Computed values

[DFT-HSE06] monoclinic TiNi, (001) surface, 9.3 Å thin film: theoretical bandgap energy = 0.00 eV; vs experimental value: bulk TiNi (martensite, P21/m): band gap 0 eV (metallic, no gap)
[revTPSS] monoclinic Ir2Sb2SeS (#4) (remark: doubtful: it includes the strain energy of another functional's geometry): alloy formation enthalpy from the P213 parent compounds IrSbSe and IrSbS = 10.76 meV atom⁻¹
[HSE06+D3(BJ)] Nb2V2S5Te3 (Pm): largest atomic spin magnetic moment = 1.700 Bohr magnetons
[DFT-r2SCAN] Sc3NiGa3Si2 (P31m), neutral Ga-on-Si antisite, 27-atom cell: mean outward relaxation of the nearest neighbours around the defect = 0.010 Å, maximum atomic displacement in the host lattice = 0.017 Å